DFT results

1. the gas-phase reaction AlH(N(CH3)2)2 → AlH2(N(CH3)2) + CH3NCH2: RPBE//PBE0-D3(BJ) (remark: the same calculation in ωB97M-V missed its lab check) reaction enthalpy at 298 K 128.0 kJ/mol
2. gas-phase reaction TiCp2Cl2 + H2 → TiCpHCl2 + CpH: r2SCAN-D4//PBE0-D3(BJ) (remark: not checked against measurements) reaction enthalpy at 298 K 116.5 kJ/mol
3. the gas-phase reaction HfF4 + H2S → HfF3(SH) + HF: PBE0-D3(BJ) (remark: not checked against measurements) reaction enthalpy at 298 K 82.5 kJ/mol, reaction entropy at 298 K and 1 bar 18 J/(mol K)
4. gas-phase reaction Al(iBu)3 + NH3 → Al(iBu)2(NH2) + isobutane: r2SCAN-D4//PBE0-D3(BJ) (remark: not checked against measurements) reaction enthalpy at 298 K -104.5 kJ/mol